DFT results

Compound & Space group & Case & Method & Remark & Result & experimental value \\
\hline
HfNb5N6 & P-31m & - & MACE-MPA-0 (machine-learned potential) & - & shear modulus (Hill average) 148.3 GPa; Young's modulus (Hill average) 391.5 GPa; elastic constant C11 559.2 GPa; elastic constant C12 261.0 GPa; elastic constant C13 250.2 GPa; elastic constant C33 620.8 GPa & - \\
FeMnCuNi & Pmmm & - & MACE-MPA-0 (machine-learned potential) & not the ground state & shear modulus (Hill average) 76.55 GPa; Young's modulus (Hill average) 196.4 GPa; Poisson's ratio (Hill average) 0.283; longitudinal speed of sound in a polycrystal 5.612 km/s; transverse speed of sound in a polycrystal 3.087 km/s; elastic Debye temperature 446.9 K & - \\
InAl2As2Bi & P3m1 & - & PET-OMAD-S (machine-learned potential) & - & shear modulus (Hill average) 19.56 GPa; Young's modulus (Hill average) 52.12 GPa; elastic constant C11 75.76 GPa; elastic constant C12 39.52 GPa; elastic constant C13 34.13 GPa; elastic constant C33 101.8 GPa & - \\
SrAl$_2$TiO$_6$ & P4/mmm & constrained to the SrAl$_2$HfO$_6$ lattice & PBEsol & - & shear modulus (Hill average) 122.0 GPa; Young's modulus (Hill average) 300.3 GPa; elastic constant C11 344.5 GPa; elastic constant C12 136.6 GPa; elastic constant C13 91.30 GPa & - \\
AlPO$_4$ & I$\bar{4}$ & - & r2SCAN & - & shear modulus (Hill average) 23.02 GPa; Young's modulus (Hill average) 50.73 GPa; elastic constant C11 68.72 GPa; elastic constant C12 -28.41 GPa; elastic constant C13 14.65 GPa & AlPO4 (berlinite, P3121): shear modulus = 33 GPa (298 K, isotropic average, constant electric field) \\
NaTlZn$_2$F$_6$ & Pmm2 & - & SevenNet-0 (machine-learned potential) & - & shear modulus (Hill average) 25.58 GPa; Young's modulus (Hill average) 67.66 GPa; Poisson's ratio (Hill average) 0.323; longitudinal speed of sound in a polycrystal 4.203 km/s; transverse speed of sound in a polycrystal 2.150 km/s; elastic Debye temperature 296.4 K & - \\
CuAu-ordered InGaP$_2$ & - & - & r2SCAN & - & shear modulus (Hill average) 43.49 GPa; Young's modulus (Hill average) 109.7 GPa; elastic constant C11 142.3 GPa; elastic constant C12 29.08 GPa; elastic constant C13 57.06 GPa & - \\
GaB$_3$P$_4$ & Amm2 & ordered variant in Ima2 & GFN1-xTB (tight binding) & - & shear modulus (Hill average) 74.26 GPa; Young's modulus (Hill average) 184.6 GPa; highest zone-centre vibration of the computed cell 708.8 cm⁻¹; energy relative to the P-43m order 21.82 meV/atom & - \\
Sc$_4$AlN$_5$ & Immm & - & SevenNet-0 (machine-learned potential) & - & shear modulus (Hill average) 112.9 GPa; Young's modulus (Hill average) 287.5 GPa; Poisson's ratio (Hill average) 0.274; longitudinal speed of sound in a polycrystal 9.266 km/s; transverse speed of sound in a polycrystal 5.173 km/s; elastic Debye temperature 773.3 K & - \\
Li$_2$InFeO$_4$ & I$\bar{4}$m2 & - & SevenNet-0 (machine-learned potential) & - & shear modulus (Hill average) 54.66 GPa; Young's modulus (Hill average) 138.8 GPa; elastic constant C11 198.5 GPa; elastic constant C12 112.6 GPa; elastic constant C13 67.76 GPa; elastic constant C33 99.05 GPa & - \\
InSc$_3$O$_6$ & Cm & - & SevenNet-0 (machine-learned potential) & - & shear modulus (Hill average) 48.25 GPa; Young's modulus (Hill average) 129.6 GPa; Poisson's ratio (Hill average) 0.343; longitudinal speed of sound in a polycrystal 6.680 km/s; transverse speed of sound in a polycrystal 3.265 km/s; elastic Debye temperature 468.2 K & - \\
ScYN$_2$ & P4/mmm & - & PBEsol & - & shear modulus (Hill average) 141.1 GPa; Young's modulus (Hill average) 338.1 GPa; elastic constant C11 372.4 GPa; elastic constant C12 93.58 GPa; elastic constant C13 91.52 GPa; elastic constant C33 380.3 GPa & - \\
Fe$_3$CoNi$_8$ & Pmmm & - & EAM (force field) & - & shear modulus (Hill average) 67.78 GPa; Young's modulus (Hill average) 178.1 GPa; Poisson's ratio (Hill average) 0.314; longitudinal speed of sound in a polycrystal 5.369 km/s; transverse speed of sound in a polycrystal 2.797 km/s; elastic Debye temperature 417.5 K & - \\
Ru$_3$Sb & Pmmn & - & MACE-MPA-0 (machine-learned potential) & - & shear modulus (Hill average) 68.53 GPa; Young's modulus (Hill average) 187.3 GPa; Poisson's ratio (Hill average) 0.366; longitudinal speed of sound in a polycrystal 5.249 km/s; transverse speed of sound in a polycrystal 2.410 km/s; elastic Debye temperature 328.2 K & - \\
In$_2$Ga$_3$AlP$_6$ & P3m1 & - & PET-MAD-S 1.6 (machine-learned potential) & - & shear modulus (Hill average) 41.09 GPa; Young's modulus (Hill average) 104.0 GPa; elastic constant C11 131.6 GPa; elastic constant C12 51.14 GPa; elastic constant C13 33.53 GPa; elastic constant C33 165.6 GPa & - \\
Gd$_2$AsO$_2$ & I4/mmm & - & MACE-MPA-0 (machine-learned potential) & - & shear modulus (Hill average) 13.76 GPa; Young's modulus (Hill average) 39.17 GPa; elastic constant C11 146.8 GPa; elastic constant C12 69.12 GPa; elastic constant C13 51.46 GPa; elastic constant C33 132.9 GPa & - \\
In2GaAlO6 & P-6m2 & - & PBEsol & - & shear modulus (Hill average) 83.31 GPa; Young's modulus (Hill average) 218.3 GPa; elastic constant C11 289.4 GPa; elastic constant C12 152.6 GPa; elastic constant C13 136.0 GPa & - \\
NaCl-type SnSe & - & - & PET-MAD-S 1.6 (machine-learned potential) & - & shear modulus (Hill average) 25.99 GPa; Young's modulus (Hill average) 66.53 GPa; elastic constant C11 118.0 GPa; elastic constant C12 16.65 GPa; elastic constant C44 16.04 GPa; Poisson's ratio (Hill average) 0.280 & SnSe (Pnma): Young's modulus = 26.4 GPa (ultrasonic pulse echo); SnSe (α, Pnma): shear modulus = 16 GPa, Poisson's ratio = 0.22 \\
ScGaN$_2$ & P3m1 & constrained to the InGaN$_2$ lattice & PET-MAD-S 1.6 (machine-learned potential) & - & shear modulus (Hill average) 62.35 GPa; Young's modulus (Hill average) 161.2 GPa; elastic constant C11 230.2 GPa; elastic constant C12 85.28 GPa; elastic constant C13 79.92 GPa; elastic constant C33 216.3 GPa & - \\
Sn$_2$GeSiO$_8$ & P1 & - & rigid-ion Morse (force field) & - & shear modulus (Hill average) 112.2 GPa; Young's modulus (Hill average) 286.0 GPa; highest zone-centre vibration of the computed cell 942.4 cm⁻¹; energy relative to the P2/m order 9.928 meV/atom; Poisson's ratio (Hill average) 0.274; longitudinal speed of sound in a polycrystal 7.633 km/s & - \\
CaF2-type PtAl$_2$ & - & - & PET-MAD-S 1.6 (machine-learned potential) & - & shear modulus (Hill average) 33.31 GPa; Young's modulus (Hill average) 91.86 GPa; elastic constant C11 170.0 GPa; elastic constant C12 104.6 GPa; elastic constant C44 33.72 GPa; Poisson's ratio (Hill average) 0.379 & - \\
BaFe2HfO6 & R3 & - & MACE-MPA-0 (machine-learned potential) & - & shear modulus (Hill average) 48.71 GPa; Young's modulus (Hill average) 130.1 GPa; elastic constant C11 248.9 GPa; elastic constant C12 111.4 GPa; elastic constant C13 79.45 GPa; elastic constant C33 175.8 GPa & - \\
Pb$_2$Sc$_2$Te$_5$ & Cm & - & SevenNet-l3i5 (machine-learned potential) & - & shear modulus (Hill average) 14.95 GPa; Young's modulus (Hill average) 38.27 GPa; Poisson's ratio (Hill average) 0.280; longitudinal speed of sound in a polycrystal 2.795 km/s; transverse speed of sound in a polycrystal 1.545 km/s; elastic Debye temperature 158.8 K & - \\
CdAgCu$_2$ & P4/mmm & - & PET-OMAD-S (machine-learned potential) & - & shear modulus (Hill average) 36.82 GPa; Young's modulus (Hill average) 99.97 GPa; elastic constant C11 156.0 GPa; elastic constant C12 91.08 GPa; elastic constant C13 108.4 GPa; elastic constant C33 127.4 GPa & - \\